[r2SCAN] Li6HfTi2N6 (P-3): electron density-of-states effective mass = 3.76 mₑ, lightest principal electron mass = 0.73 mₑ, largest principal value of the conduction-band effective mass tensor = 6.98 mₑ, splitting between the lowest and next conduction bands at the conduction band minimum = 0.84 eV, hole DOS mass = 1.71 mₑ, lowest hole effective mass in any crystal direction = 0.50 mₑ